* OH-terminated wz-CoO(0001), 5.7 bridge-bonded OH per nm², a model for cobalt's native oxide, reaction O-H* + Hf(NMe2)4 → O-Hf(NMe2)3* + HNMe2 (Hf(NMe2)4 = tetrakis(dimethylamido)hafnium) at a full inhibitor layer of butylphosphonic acid (bound by BuPO3H2 → PC4H10O3* + H*; 2.8 per nm²), supercell area of 1.40 nm²: optB88-vdW//r2SCAN+rVV10 (remark: not checked against measurements; a surface atom is drawn up, over an unknown barrier; an unconfirmed saddle; other bonds change too; the true top may be higher; this method nearly closes the oxide's gap) transition-state energy (relative to the separated reactants) -1.47 eV, activation barrier (from the adsorbed state) -0.13 eV
* Cu (100), bare, reaction [C4H9S]* + MoCl5 → Cl* + [C4H9S]MoCl4 at a full inhibitor layer of butanethiol (bound by BuSH → C4H9S* + ½ H2; 5.9 per nm²), supercell area of 1.01 nm²: optB88-vdW//r2SCAN+rVV10 (remark: not checked against measurements; a lower path may exist; an inhibitor lifts off the surface, over an unknown barrier; from a constrained structure, not a true saddle; includes a rearrangement of the surface; other bonds change too; the top may be a constrained point on the way into the layer) transition-state energy (relative to the separated reactants) 0.73 eV
* W (110), bare, reaction Hf(NMe2)4 → Hf(NMe2)3* + NMe2* (Hf(NMe2)4 = tetrakis(dimethylamido)hafnium) at a full inhibitor layer of (dimethylamino)dimethyl(3,3,3-trifluoropropyl)silane (bound by SiMe2(C2H4CF3)(NMe2) → SiC6H13NF3* + CH3*; 1.3 per nm²), supercell area of 1.48 nm²: r2SCAN+rVV10 (remark: not checked against measurements; an unconfirmed saddle; the inhibitors move aside, over an unknown barrier) transition-state energy (relative to the separated reactants) -0.42 eV, activation barrier (from the adsorbed state) 0.71 eV, shift of the transition-state energy by the inhibitor (inhibited less uninhibited surface, each at its best site) 3.16 eV
* bare Pt(111), reaction MoCl5 → MoCl4* + Cl* at a full inhibitor layer of pyridine (bound by pyridine → C5H4N* + ½ H2; 4.2 per nm²), less one molecule per cell,, 1.67 nm² cell: optB88-vdW//r2SCAN+rVV10 (remark: not checked against measurements; an unconfirmed saddle; the inhibitors move aside, over an unknown barrier) transition-state energy (relative to the separated reactants) -1.73 eV, activation barrier (from the adsorbed state) 0.03 eV, shift of the transition-state energy by the inhibitor (inhibited less uninhibited surface, each at its best site) 0.61 eV
* Ru (0001), bare, reaction [C8H17S]* + HfCl4 → Cl* + [C8H17S]HfCl3 at a full inhibitor layer of 1-octanethiol (bound by OctSH → C8H17S* + ½ H2; 5.7 per nm²), supercell area of 1.57 nm²: rev-vdW-DF2//r2SCAN+rVV10 (remark: not checked against measurements; the top may be a constrained point on the way into the layer) transition-state energy (relative to the separated reactants) 3.11 eV
* amorphous HfO2 with 6.7 OH per 100 Å² of surface, reaction O-H* + Hf(NMe2)4 → O-Hf(NMe2)3* + HNMe2 (Hf(NMe2)4 = tetrakis(dimethylamido)hafnium) at a full inhibitor layer of 1,2-ethanedithiol (bound by ethanedithiol + OH* → C2H5S2* + H2O; 3.3 per nm²), supercell area of 1.19 nm²: r2SCAN+rVV10 (remark: not checked against measurements; from a constrained structure, not a true saddle; one patch of a glass that a learned potential made) transition-state energy (relative to the separated reactants) 0.73 eV, activation barrier (from the adsorbed state) 1.58 eV, shift of the transition-state energy by the inhibitor (inhibited less uninhibited surface, each at its best site) 2.78 eV
* amorphous SiO2 with 4.1 OH per 100 Å² of surface, reaction O-H* + CoCp(CO)2 → O-Co(CO)2* + CpH (CoCp(CO)2 = dicarbonyl(cyclopentadienyl)cobalt) at a full inhibitor layer of (dimethylamino)trimethylsilane (bound by SiMe3(NMe2) + H* → SiC3H9* + C2H7N; 2.8 per nm²), less one molecule per cell,, supercell area of 1.45 nm²: HSE06-D3(BJ)//r2SCAN+rVV10 (remark: not checked against measurements; one patch of a glass that a learned potential made; the slab has a lower form) transition-state energy (relative to the separated reactants) 1.81 eV, activation barrier (from the adsorbed state) 2.49 eV, shift of the transition-state energy by the inhibitor (inhibited less uninhibited surface, each at its best site) 0.77 eV, reaction energy (from the separated reactants to the adsorbed products) 0.98 eV, reaction energy (from the separated reactants to the separated products) 1.69 eV
* wurtzite-phase ZnO(0001) hydroxylated to a coverage of 5.6 bridge-bonded OH per nm², reaction O-H* + Hf(NEtMe)4 → O-Hf(NEtMe)3* + HNEtMe (Hf(NEtMe)4 = tetrakis(ethylmethylamido)hafnium), supercell area of 1.08 nm²: rev-vdW-DF2//r2SCAN+rVV10 (remark: r2SCAN+rVV10 missed its lab check on barriers; crowded by its periodic images; other bonds change too; the polar slab has an unscreened field) transition-state energy (relative to the separated reactants) -2.19 eV
* clean TiN (100) facet, reaction [C2H6N]* + RuCpEt(CO)2 → [C2H6N]Ru(C5H5)Et(CO)* + CO (RuCpEt(CO)2 = dicarbonyl(cyclopentadienyl)(ethyl)ruthenium) at a full inhibitor layer of bis(dimethylamino)dimethylsilane (bound by SiMe2(NMe2)2 → SiC4H12N* + C2H6N*; 1.1 per nm²), supercell area of 1.78 nm²: rev-vdW-DF2//r2SCAN+rVV10 (remark: not checked against measurements; an unconfirmed saddle; its electronic state is in doubt) transition-state energy (relative to the separated reactants) 1.87 eV, activation barrier (from the adsorbed state) 2.53 eV
* Mo (110), bare, reaction MoCl5 → MoCl4* + Cl* at a full inhibitor layer of (dimethylamino)dimethyl(3,3,3-trifluoropropyl)silane (bound by SiMe2(C2H4CF3)(NMe2) → SiC7H15NF3* + ½ H2; 2.0 per nm²), supercell area of 1.54 nm²: rev-vdW-DF2//r2SCAN+rVV10 (remark: not checked against measurements; the top may be a constrained point on the way into the layer) transition-state energy (relative to the separated reactants) -0.69 eV
* amorphous Si3N4 with 4.3 NH2 and 4.3 NH per nm², reaction N-[C6H12BO2]* + Ru(EtCp)2 → N-Ru(EtCp)* + [C6H12BO2]EtCp (Ru(EtCp)2 = bis(ethylcyclopentadienyl)ruthenium) at a full inhibitor layer of pinacolborane (bound by HBpin + H* → BC6H12O2* + H2; 1.7 per nm²), less one molecule per cell,, 1.16 nm² cell: optB88-vdW//r2SCAN+rVV10 (remark: not checked against measurements; from a constrained structure, not a true saddle; its edge-sharing tetrahedra may be unusually reactive; one patch of a glass that a learned potential made; the slab has a lower form) transition-state energy (relative to the separated reactants) 4.60 eV, activation barrier (from the adsorbed state) 6.09 eV
* hydroxylated monoclinic ZrO2(-111), with 4.5 bridging OH per nm², carrying the product of O-H* + Ru(EtCp)(dmpd) → O-Ru(EtCp)* + Hdmpd, reaction Ru(EtCp)* + H2 → RuH(EtCp)* + H* (with that H on an atom that held the fragment), supercell area of 1.33 nm²: optB88-vdW//r2SCAN+rVV10 (remark: not checked against measurements; a barrierless path may exist; the reference surface relaxed to a lower form; the surface rearranged as it relaxed) transition-state energy (relative to the separated reactants) 0.40 eV, largest barrier from a minimum on the path itself 0.66 eV
* clean TiC (100) facet, reaction Ru(EtCp)2 → C14H17Ru* + H* (by C-H scission; Ru(EtCp)2 = bis(ethylcyclopentadienyl)ruthenium) at a full inhibitor layer of butanethiol (bound by BuSH → C4H9S* + H*; 2.5 per nm²), supercell area of 1.21 nm²: r2SCAN+rVV10 (remark: not checked against measurements; an unconfirmed saddle) transition-state energy (relative to the separated reactants) 1.56 eV, activation barrier (from the adsorbed state) 2.59 eV, shift of the transition-state energy by the inhibitor (inhibited less uninhibited surface, each at its best site) 0.93 eV
* a-MoO3 with 4.1 OH/nm² (Mo native oxide model), reaction O-[C5H5N]* + MoO2Cl2 → O-MoOCl2(O[C5H5N])* at a full inhibitor layer of pyridine (bound by pyridine → C5H4N* + H*; 2.0 per nm²), less one molecule per cell,, supercell area of 1.46 nm²: optB88-vdW//r2SCAN+rVV10 (remark: not checked against measurements; a lower path may exist; a structure isn't fully relaxed; from a constrained structure, not a true saddle; its electronic state is in doubt; one patch of a glass that a learned potential made) transition-state energy (relative to the separated reactants) 1.23 eV, activation barrier (from the adsorbed state) 2.41 eV
* Ru(0001) surface covered by disordered RuO2 with 3.8 OH/nm² (Ru native-oxide model), reaction O-H* + Hf(NMe2)4 → O-Hf(NMe2)3* + HNMe2 (Hf(NMe2)4 = tetrakis(dimethylamido)hafnium) at a full inhibitor layer of pyridine (bound by pyridine → pyridine*; 1.9 per nm²), supercell area of 1.57 nm²: optB88-vdW//r2SCAN+rVV10 (remark: not checked against measurements; its electronic state is in doubt; one patch of a glass that a learned potential made; the reference layer relaxed to a lower form) transition-state energy (relative to the separated reactants) -1.68 eV, shift of the transition-state energy by the inhibitor (inhibited less uninhibited surface, each at its best site) 1.54 eV, reaction energy (from the separated reactants to the adsorbed products) -2.43 eV, reaction energy (from the separated reactants to the separated products) -2.55 eV
* hydroxylated h-La2O3(0001) with 10.0 OH nm⁻², reaction O-H* + HfCl4 → O-HfCl3* + HCl at a full inhibitor layer of aniline (bound by aniline + OH* → C6H6N* + H2O; 3.3 per nm²), supercell area of 1.20 nm²: ωB97M-V//r2SCAN+rVV10 (remark: not checked against measurements; from a constrained structure, not a true saddle; the slab has a lower form; the surface has many forms, and lower ones may exist) transition-state energy (relative to the separated reactants) 0.56 eV, activation barrier (from the adsorbed state) 1.51 eV, shift of the transition-state energy by the inhibitor (inhibited less uninhibited surface, each at its best site) 3.19 eV